Simulation summary

When the band of the antisymmetric Si-C stretch of CH3 bonded to Si (mixed with the rock of CH3 bonded to Si; 3 modes per cell) on alpha-cristobalite SiO2(101) with mixed OSiMe3/OH termination (2.4 and 2.4 groups/nm², respectively) (1.6 nm² surface cell) is calculated with r2SCAN+rVV10 (remark: such values missed their lab check in r2SCAN+rVV10; one of several forms of this termination; less sure, as it couples to atoms that were held), the intensity-weighted band center in the harmonic approximation is 693 cm⁻¹ and the harmonic wavenumber after deuteration (H → D) is 558 cm⁻¹.